DFT results

wurtzite AlN co-doped with Zn (25% of cation sites) and V (12.5% of cation sites), zero stress, one Al₃₀Zn₁₂V₆N₄₈ SQS supercell, coherent switching path through the planar layered-hexagonal structure by r²SCAN (remark: not checked against measurements) → ferroelectric switching barrier 193.1 meV per formula unit, relative energy of the reversed state (initial state = 0, dopants not redistributed) -4.2 meV per formula unit, ferroelectric polarization Ps along c, half of the total reversal 2P_s 132.8 μC cm⁻²